Formula & Space group & Functional & Result \\
\hline
MoPtRhW & Pmmm, #47 & DFT (r2SCAN) & ρλ along the worst axis 12.5 ×10⁻¹⁶ Ω m² \\
Li$_{2}$O$_{6}$PtTe & Pnn2, #34 & DFT (r2SCAN) & average QTAIM charge of Li 0.91 e; average QTAIM charge of Pt 1.67 e; average QTAIM charge of Te 3.34 e; average QTAIM charge of O -1.14 e \\
TlCu(CO$_{3}$)(OH) & P6$_{3}$/m, #176 & r²SCAN+rVV10 & absolute local spin moment on Cu including SOC 0.70 μ_B; total spin moment (SOC included) 1.00 μB per formula unit \\
C$_{14}$H$_{10}$F$_{2}$N$_{2}$O$_{2}$ & P2$_{1}$/c, #14 & r²SCAN+rVV10 & V/N 9.4 Å^3/atom \\
MnAl2 & Cmmm & DFT (r2SCAN) & N(E$_{F}$) 0.31 per eV per atom \\
AsMnO$_{6}$Pd & C2/c, #15 & r²SCAN+U & V/N 10.1 Å^3/atom \\
NaO$_{6}$V$_{3}$ & P$\bar{1}$, #2 & r²SCAN+U & distance to the convex hull 51 meV/atom; crystallographic density D$_{x}$ 4.11 g cm⁻³ \\
Cu$_{2}$FeInS$_{4}$ & I$\bar{4}$2m, #121 & DFT (r2SCAN) & incompressibility 80 GPa \\
Ba3Er2O5Cl2 & I4/mmm & DFT (r2SCAN) & Bader volume averaged over Ba sites 24.8 Å³; Bader volume averaged over Er sites 12.7 Å³; Bader volume averaged over O sites 15.5 Å³; Bader volume averaged over Cl sites 30.8 Å³ \\
Ge$_{4}$Se$_{6}$Si & Cc, #9 & r²SCAN+rVV10 shifted to the HSE06 gap & calculated absorption threshold measured from the band-gap energy 0.12 eV; photon energy at which the direct absorption coefficient reaches 10 μm⁻¹ 2.09 eV; absorption coefficient at 589 nm from direct transitions 11 per μm; ideal PCE at 0.5 μm absorber thickness (direct transitions only) 24.3 % \\
Mg$_{5}$RhY & Cmcm, #63 & DFT (r2SCAN) & enthalpy of formation -0.29 eV atom⁻¹ \\
C22H24N4O10 & P-1 & r²SCAN+rVV10 & effective hole mass along a direction 2° from the a axis 6.3 m_e \\
BiLa$_{3}$Rb$_{4}$S$_{8}$ & R$\bar{3}$m, #166 & r²SCAN+rVV10 & Bi–S nearest-neighbor distance 2.87 Å; La–S nearest-neighbor distance 2.90 Å; Rb–S nearest-neighbor distance 3.34 Å \\
CaCl$_{6}$GaNp & P$\bar{3}$1c, #163 & r²SCAN+rVV10 & electron DOS effective mass 32 m_e; effective density of states in the conduction band at room temperature 4.6e+21 cm⁻³; energy separation to the next conduction band of the same spin 0.00 eV; exchange splitting between the conduction band minima of the two spin channels 0.82 eV; effective mass of holes 44 m_e; valence band DOS mass 15 m_e \\
BaCdO$_{6}$Se$_{2}$ & Pnma, #62 & DFT (r2SCAN) & Ba 5p electron count per atom (filled states) 6.0; barycentre of the filled part of the Ba 5p band referenced to the valence band edge E$_{v}$ -10.36 eV; Cd 4d electron count per atom (filled states) 9.9; barycentre of the filled part of the Cd 4d band referenced to the valence band edge E$_{v}$ -6.63 eV; Se 4p electron count per atom (filled states) 2.2; barycentre of the filled part of the Se 4p band referenced to the valence band edge E$_{v}$ -4.77 eV \\
ordered TlTe$_{0.5}$Se$_{1.5}$ & C2/c, #15 & r²SCAN+rVV10 & Se 4p electron count per atom (filled states) 4.4; occupied Se 4p band centre relative to E$_{F}$ -2.63 eV \\
RhSbY$_{2}$ & P2$_{1}$/m, #11 & DFT (r2SCAN) & Im ε$_{inter}$ at ħω = 3 eV 12; Im ε$_{inter}$ at ħω = 5 eV 9.2 \\
CdNiO$_{4}$Pb & Imma, #74 & r²SCAN+U & separation of the two highest valence bands in the VBM spin channel 0.27 eV \\
FeIrMn$_{2}$ & I4/mmm, #139 & DFT (r2SCAN) & enthalpy of formation -0.23 eV atom⁻¹ \\
ordered SrMg$_{0.5}$Zn$_{2.5}$ & Cmcm, #63 & DFT (r2SCAN) & Zn 3d electron count per atom (filled states) 10; occupied Zn 3d band centre relative to E$_{F}$ -7.30 eV \\
ThMn12-type Fe$_{12}$Zr & - & DFT (r2SCAN) & C$_{11}$ 260 GPa; C$_{12}$ 118 GPa; C$_{13}$ 105 GPa; C$_{33}$ 253 GPa; C$_{44}$ 79.7 GPa; C$_{66}$ 70.5 GPa \\
KNi$_{4}$O$_{12}$P$_{3}$ & Pnnm, #58 & r²SCAN+U & m$_{h}$* along c 0.89 m_e \\
Al$_{9}$CaMg$_{2}$ & R$\bar{3}$m, #166 & DFT (r2SCAN) & Al 3p electron count per atom (filled states) 2.4; occupied Al 3p band centre relative to E$_{F}$ -3.78 eV \\
ordered MgIn$_{0.5}$Al$_{0.5}$ & Pmmm, #47 & DFT (r2SCAN) & plasma energy 8.74 eV; Fermi velocity v$_{F}$ (rms) 13.0 ×10⁵ m/s; product of resistivity and mean free path 8.74 ×10⁻¹⁶ Ω m²; smallest principal plasma frequency 8.58 eV; maximum plasma frequency 8.83 eV; ρλ product along the best axis 8.59 ×10⁻¹⁶ Ω m² \\
C$_{3}$N$_{3}$OTl & C2/c, #15 & DFT (r2SCAN) & Tl 6s electron count per atom (filled states) 1.9; barycentre of the filled part of the Tl 6s band referenced to the valence band edge E$_{v}$ -3.50 eV; Tl 6p electron count per atom (filled states) 0.5; barycentre of the filled part of the Tl 6p band referenced to the valence band edge E$_{v}$ -3.97 eV; C 2p electron count per atom (filled states) 2.2; barycentre of the filled part of the C 2p band referenced to the valence band edge E$_{v}$ -5.78 eV \\
Au$_{3}$BaGa$_{4}$ & P4/mmm, #123 & DFT (r2SCAN) & reflectance trough wavelength 740 nm; reflectivity at the bottom of the spectral dip 67 % \\
GaPZr$_{2}$ & P2$_{1}$/m, #11 & DFT (r2SCAN) & σ$_{abs}$/V for a small spherical nanoparticle in water at λ = 400–700 nm 15 μm²/μm³; σ$_{abs}$/V for a small spherical nanoparticle in water at λ = 700–1350 nm 5.2 μm²/μm³ \\
BaAuGa3 & I4mm & DFT (r2SCAN) & Im ε$_{inter}$ at ħω = 0.5 eV 50; Im ε$_{inter}$ at ħω = 0.75 eV 20; Im ε$_{inter}$ at ħω = 1 eV 21; Im ε$_{inter}$ at ħω = 1.25 eV 31; Im ε$_{inter}$ at ħω = 1.5 eV 37; Im ε$_{inter}$ at ħω = 2 eV 13 \\
Li3CuCl6 & Cmc21 & DFT (r2SCAN) & electric field gradient V$_{zz}$ at Cu -13.1 ×10²¹ V/m²; EFG asymmetry parameter η at the Cu site 0.10; absolute value of the nuclear quadrupole coupling constant of copper 69.7 MHz; highest ν$_{NQR}$(Cu) 34.9 MHz \\
C$_{44}$H$_{22}$F$_{4}$N$_{4}$ & P$\bar{1}$, #2 & r²SCAN+rVV10 & enthalpy of formation -0.03 eV atom⁻¹ \\
Ru$_{2}$Sb$_{2}$TaV & Pm, #6 & r²SCAN shifted to the HSE06 gap & long-wavelength index of refraction 4.29; optical permittivity ε$_{opt}$ 18.4; n(589 nm) 6.63; zero-frequency electronic birefringence Δn(0) 0.030; birefringence (λ = 589 nm) 0.178; photon energy at which the direct absorption coefficient reaches 1 μm⁻¹ 1.72 eV \\
B$_{2}$HoO$_{6}$Rb$_{3}$ & P$\bar{3}$m1, #164 & r²SCAN shifted to the HSE06 gap & long-wavelength index of refraction 1.65; optical permittivity ε$_{opt}$ 2.71; n(589 nm) 1.66; zero-frequency electronic birefringence Δn(0) 0.042; birefringence (λ = 589 nm) 0.044; Abbe number 58 \\